Simulation summary

| Compound | Method | d_TS(N-H), breaking bond [Å] | Magnitude of the TS imaginary frequency with the slab atoms held fixed [cm⁻¹] | q_ads(TS), net Bader charge [e] | Zero-point energy correction to the forward activation energy [eV] |
|---|---|---|---|---|---|
| dissociation of adsorbed Mo(NH)Cl into adsorbed MoNCl and H on Mo/N-terminated β-Mo₂N(001) | rev-vdW-DF2 | 1.48 | 1328 | -0.82 | -0.15 |